DFT results

triclinic SnZnCu2SeS3 (P1) by r2SCAN → polaron-renormalized hole effective mass 0.59 m_e